At the PET-OMat-S (machine-learned potential) level, the (110) HoPdBi surface (F-43m) (4.7-Å-thick slab) shows a surface energy of 0.88 J/m².

According to PBEsol, the (110) surface of NiAlP (F-43m) (11.5 Å film) has a surface energy of 1.25 J/m².

According to r²SCAN, the (110) TiIr$_4$Al$_5$ surface (P4/mmm) (8.3-Å-thick slab) has a surface energy of 2.13 J/m².

At the PET-OMat-S (machine-learned potential) level, the (10-10) Ca$_3$Ag$_3$As$_2$Sb surface (P-62m) (18.7-Å-thick slab) shows a surface energy of 0.80 J/m².